Q: What does at 0 K, r²SCAN give for NaZrReH6 in F-43m?
A: The maximum rij^S is 15.43 pm/V, the maximum clamped electro-optic figure of merit n³r is 374.2 pm/V and the clamped (n³r/ε)_max with ε along the field is 17.75 pm/V.

Task: estimate the r²SCAN+rVV10 result for delafossite CoPdO2 in R-3m.
Answer: mass per unit volume 8.09 g/cm³, decomposition energy ΔEd (compound minus competing phases) -88 meV per atom, cohesive energy Ec 4.90 eV per atom and electronic DOS g(EF) 0.12 per eV per atom

Q: What does optB86b-vdW give for Zr2HIBr5 in #38?
A: The calculated bandgap is 0.00 eV.

Q: What does r²SCAN+rVV10 give for Y2O2Se in P-3m1?
A: The ΔHf is -3.47 eV per atom.

Task: estimate the r²SCAN result for Hf3Tc3GaGe2 in #189.
Answer: magnetization M 0.00 μ_B/atom

Q: What does r²SCAN+rVV10 give for CaCuZnSi2 in I-4m2?
A: The mass per unit volume is 4.50 g/cm³, the decomposition energy ΔEd (compound minus competing phases) is -22 meV per atom, the cohesive energy Ec is 3.95 eV per atom and the electronic DOS g(EF) is 0.20 per eV per atom.

Task: estimate the HSE06 result for BeCO3 in #36.
Answer: calculated Eg^dir 6.47 eV

Task: estimate the r²SCAN result for BaAl(BO3)F2 in #176.
Answer: ΔHf -3.45 eV per atom

Q: What does r²SCAN give for HfH in #129?
A: The cell volume per atom is 12.5 A^3/atom.

Q: What does r²SCAN+rVV10 give for Li4CuCl5 in #139?
A: The mass per unit volume is 2.73 g/cm³, the decomposition energy ΔEd (compound minus competing phases) is 38 meV per atom and the cohesive energy Ec is 3.51 eV per atom.

Task: estimate the PBEsol, Reuss's bound at 300 K result for Zr3C2 in #70.
Answer: bulk modulus in the Reuss approximation at room temperature calculated with the PBEsol functional 160.8 GPa

Task: estimate the r²SCAN result for Ca2Ir2Ge in Immm.
Answer: magnetization M 0.00 μ_B/atom

Task: estimate the DD-r²SCANH with spin-orbit coupling result for Cu2TeS3 in #9.
Answer: calculated bandgap 1.25 eV

Q: What does r²SCAN, Reuss's bound at 300 K give for orthorhombic BaNi2P4?
A: The r2SCAN-calculated K_Reuss at room temperature is 102.2 GPa.

Q: What does r²SCAN+rVV10 give for Na4Ba2O in #164?
A: The mass per unit volume is 2.52 g/cm³, the cohesive energy Ec is 2.43 eV per atom and the electronic DOS g(EF) is 0.625 per eV per atom.

Task: estimate the r²SCAN result for KAgTe in P63/mmc.
Answer: optical dielectric constant 6.68